Task: estimate the DFT-r2SCAN result for Ba₅N₂S₂ (space group C2/m).
Answer: volume 30.0 A^3/atom

Task: estimate the SevenNet-l3i5 (machine-learned potential) result for LaAu₂GeSi (space group I4mm).
Answer: volume 20.7 A^3/atom

Q: What does PET-MAD-S 1.6 (machine-learned potential) give for hafnium zirconium nitride (Hf₂ZrN₂) (space group R3̄m)?
A: The enthalpy of formation is -1.59 eV per atom.

Q: What does DFT-PBEsol give for In₇PAs₆ (space group R3m) (under uniaxial strain of +1% in the [112̄0] direction)?
A: The volume is 27.9 A^3/atom.